Computed values

Within hybrid DFT (HSE06), ThCs2BrCl4I (I4mm) (remark: doubtful: it includes the strain energy of another functional's geometry) is found to have an energy of mixing from Cs2ThBr5I and Cs2ThCl5I in the I4mm structure of -1.095 meV/atom.
Within HISS, ThCs2Br2Cl3I (Fmm2) (remark: doubtful: it includes the strain energy of another functional's geometry) is found to have an energy of mixing from Cs2ThBr5I and Cs2ThCl5I in the I4mm structure of 0.518 meV/atom.